First-principles data

| formula | space group | case | functional | remark | E_f [eV per atom] |
|---|---|---|---|---|---|
| orthorhombic TiNiPt2AlGa | Pmm2 | Pmm2 order with 0% unlike pairs | MACE-MPA-0 (machine-learned potential) | - | -0.7 |
| Zn3Si2GeP6 | C2 | - | DFT-HSE06 | doubtful: it includes the strain energy of another functional's geometry | -0.3 |
| orthorhombic Cd4OS3 | Pmn2_1 | - | SevenNet-l3i5 (machine-learned potential) | - | -0.7 |
| hexagonal ZrPdGa | P6_3/mmc | - | revTPSS | doubtful: it includes the strain energy of another functional's geometry | -0.8 |
| monoclinic AsS2 | P2_1 | - | PET-MAD-S 1.6 (machine-learned potential) | doubtful: it includes the strain energy of another functional's geometry | -0.1 |
| trigonal ordered SnS0.2SeTe0.8 | P3m1 | - | r2SCAN+D3(BJ) | - | -0.3 |
| orthorhombic Ca2LaPt2PdSn3 | Amm2 | - | PET-OMat-S (machine-learned potential) | - | -0.9 |
| triclinic BeAg2GeTe3S | P1 | - | DFT-HSE06 | - | -0.3 |
| In2CoNiSn2 | R3m | - | DFT-r2SCAN | - | -0.1 |
| Ag8Zr | I4/mmm | - | DFT-r2SCAN | - | 0.1 |
| monoclinic Sn4PbZnSe6 | C2/m | - | MACE-MPA-0 (machine-learned potential) | - | -0.4 |
| monoclinic ordered Sb2S0.5Se2.5 | C2/m | - | DFT-HSE06 | doubtful: it includes the strain energy of another functional's geometry | -0.2 |
| trigonal Au7Si2 | P-3m1 | - | BEEF-vdW | - | 0.2 |
| orthorhombic Zr3Fe2Cu | Cmmm | - | AM05 | doubtful: it includes the strain energy of another functional's geometry | -0.2 |
| In3P2As | P-4m2 | P-4m2 order with 44% unlike pairs | DFT-PBEsol | - | -0.2 |
| cubic LiHfPd2 | Fm-3m | - | SevenNet-0 (machine-learned potential) | - | -0.6 |
| rhombohedral Hf5Al2N3 | R-3m | - | N12 | - | -1.2 |
| tetragonal ordered YAs0.5Sb0.5 | P4/mmm | - | SevenNet-0 (machine-learned potential) | - | -1.3 |
| BaPbHgO2Cl2 | Cm | - | MACE-MPA-0+D3(BJ) (machine-learned potential) | - | -1.7 |
| orthorhombic Mo5Cr3 | Cmmm | - | DFT-r2SCAN | doubtful: it includes the strain energy of another functional's geometry | 0.2 |
| orthorhombic Rb4AuH3 | Fmmm | - | MS0 | doubtful: it includes the strain energy of another functional's geometry | -0.2 |
| Mn3Cu5 | P2/m | - | DFT-r2SCAN | - | 0.0 |
| orthorhombic Hf2ZnAl | Pmmm | - | DFT-r2SCAN | - | -0.3 |
| cubic K2ZrTaO6 | Fm-3m | - | SevenNet-l3i5 (machine-learned potential) | - | -2.5 |